First-principles data

formula & symmetry & case & functional & remark & defect-induced change in the 1s binding energy of one boron atom 2.2 Å from the center of the defect (initial-state model, relative to the perfect crystal) [eV] & defect-induced change in the 1s binding energy of one boron atom 2.9 Å from the center of the defect (initial-state model, relative to the perfect crystal) [eV] & defect-induced change in the 1s binding energy of one boron atom 3.1 Å from the center of the defect (initial-state model, relative to the perfect crystal) [eV] & B 1s ΔBE (initial state, defective minus perfect crystal, 2-atom average at 3.3 Å from the defect center) [eV] & defect-induced change in the 1s binding energy of one boron atom 3.4 Å from the center of the defect (initial-state model, relative to the perfect crystal) [eV] & initial-state B 1s core-level binding-energy shift relative to the perfect crystal (single atom 3.7 Å from the defect center, lower value of the 2 inequivalent sites at that distance) [eV] \\
\hline
h-BN & P6$_3$/mmc & Si-Si pair (Si$_\text{B}$–Si$_\text{B}$), experimental lattice constants, q = 0 & r²SCAN & such values missed their lab check, which had only other elements & 0.23 & -0.97 & 1.11 & 0.41 & -0.05 & 0.39 \\